| Formula | Symmetry | Case | Theory | Result |
|---|---|---|---|---|
| ordered Cs0.5Na0.5Br | R-3m, No. 166 | under an applied pressure of 3 GPa | PBEsol | lowest optical phonon at the zone centre (negative if imaginary) 76.89 cm⁻¹; mean electronic relative permittivity 3.125; long-wavelength refractive index (mean over directions) 1.768; birefringence (extraordinary less ordinary index) 0.047 |
| CaAl2Ge2 | P-3m1 | - | SevenNet-0 (machine-learned potential) | lowest optical phonon at the zone centre (negative if imaginary) 32.77 cm⁻¹ |
| Cu2ZnSiS4 (copper zinc silicon sulfide) | Pmn21, No. 31 | under biaxial strain of +1.5% in the (001) plane | r2SCAN | lowest optical phonon at the zone centre (negative if imaginary) 64.92 cm⁻¹; mean electronic relative permittivity 6.659; long-wavelength refractive index (mean over directions) 2.580 |
| Ti2VSi2 | P4/mbm | +1% uniaxial strain along [110], other dimensions held | HSE06 | lowest optical phonon at the zone centre (negative if imaginary) 139.9 cm⁻¹ |
| CdLiKS2 | P3m1, No. 156 | - | PBEsol | lowest optical phonon at the zone centre (negative if imaginary) 80.66 cm⁻¹; mean electronic relative permittivity 4.631; mean lattice thermal conductivity at 300 K 2.405 W/(m K); lattice thermal conductivity across the c axis at 300 K 2.734 W/(m K); lattice thermal conductivity along the c axis at 300 K 1.747 W/(m K); mean lattice thermal conductivity at 300 K with a single isotope of each element 2.426 W/(m K) |
| GaAgPtPd | I4/mmm, No. 139 | under biaxial strain of +1% in the (001) plane | PBEsol | lowest optical phonon at the zone centre (negative if imaginary) 82.25 cm⁻¹ |
| InGa3AsSb3 | R3m | -4.5% biaxial strain in the (0001) plane, other dimensions held | PBEsol | lowest optical phonon at the zone centre (negative if imaginary) 22.54 cm⁻¹ |
| MoTaNb4 | P-3m1, No. 164 | - | PBEsol | lowest optical phonon at the zone centre (negative if imaginary) 126.2 cm⁻¹; resistivity from phonons at 300 K (in the basal plane) 16.71 μΩ cm; resistivity from phonons at 300 K (along c) 16.25 μΩ cm; electron-phonon coupling constant λ 0.895; electrons' mean free path at 300 K 3.817 nm |